Calculations on an O atom (bonded to 3 In; 2.86 Å from the defect) at interstitial H (charge -1; as H on metal; nearest metals In at 1.9 Å, In at 2.0 Å, In at 2.9 Å, In at 3.1 Å and In at 3.3 Å) in amorphous In-Zn oxide (In:Zn = 5:1) with r2SCAN (remark: not checked against measurements; a learned potential made the glass; usually not the lowest form at this charge; includes a lasting rearrangement of the glass; without the cell's charged background, about 0.2 eV higher per unit of positive charge; with the core hole its sign may differ) yield an initial-state O 1s binding-energy shift (relative to its element's mean in the defect-free film) of -0.45 eV and an initial-state O 1s binding-energy shift (relative to the same atom without the defect) of 0.09 eV.

With r2SCAN, we obtain for an O atom (bonded to 2 In and 1 Ga; 3.46 Å from the defect) at an O vacancy with one H 2.8 Å away (charge -1; as H on metal; the missing O was bonded to 2 In and 2 Ga; the metals nearest to the vacant site are In at 1.8 Å, Ga at 1.9 Å, In at 2.2 Å, Ga at 2.5 Å and Ga at 3.6 Å) in amorphous ternary oxide containing indium and gallium in a mole ratio of 2 to 1 (remark: not checked against measurements; a learned potential made the glass; metals trap two of the electrons, and in HSE06 such forms are almost never as stable as charge +1; includes a lasting rearrangement of the glass; without the cell's charged background, about 0.2 eV higher per unit of positive charge; with the core hole its sign may differ) an initial-state O 1s binding-energy shift (relative to its element's mean in the defect-free film) of -0.34 eV and an initial-state O 1s binding-energy shift (relative to the same atom without the defect) of 0.32 eV.

Calculations on an O atom (neighbours Ga at 1.86 Å (which has 4 O), Zn at 1.95 Å (3 O), Zn at 2.10 Å (4 O), Zn at 2.13 Å (4 O); 2.48 Å from the defect) at an O vacancy holding one H (charge +1; as H on metal; the missing O was bonded to 2 Ga and 1 Zn; nearest metals Zn at 1.9 Å, Ga at 2.0 Å, Ga at 2.5 Å, Ga at 3.1 Å and Ga at 3.2 Å) in amorphous ternary oxide containing gallium and zinc in a mole ratio of 2 to 1 with r2SCAN (remark: not checked against measurements; a learned potential made the glass; without the cell's charged background, about 0.2 eV higher per unit of positive charge; with the core hole its sign may differ) yield an initial-state O 1s binding-energy shift (relative to its element's mean in the defect-free film) of 0.79 eV and an initial-state O 1s binding-energy shift (relative to the same atom without the defect) of 0.64 eV.

Calculations on an O atom (bonded to 2 In and 2 Ga; to 1 In and 2 Ga without the defect; 2.49 Å from the defect) at an O vacancy (charge 0; the missing O was bonded to 3 Ga; nearest metals Ga at 1.4 Å, Ga at 1.6 Å, Ga at 2.3 Å, In at 3.2 Å and In at 3.7 Å) in amorphous ternary oxide containing indium and gallium in a mole ratio of 1 to 2 with r2SCAN (remark: not checked against measurements; a learned potential made the glass; includes a lasting rearrangement of the glass; with the core hole its sign may differ) yield an initial-state O 1s binding-energy shift (relative to its element's mean in the defect-free film) of 0.30 eV and an initial-state O 1s binding-energy shift (relative to the same atom without the defect) of 0.13 eV.